Formula, Symmetry, Functional, Rigidity modulus [GPa], Tensile modulus [GPa], Poisson's ratio (μ), ρ [g/cm^3], K [GPa], Universal elastic anisotropy index
ScCo3P2, "C2/m, #12", r²SCAN, 117, 295, 0.26, 6.52, 206, 0.16
Zr5Ru6Al, Immm, r²SCAN, 94.4, 244, 0.29, 9.03, 195, 0.26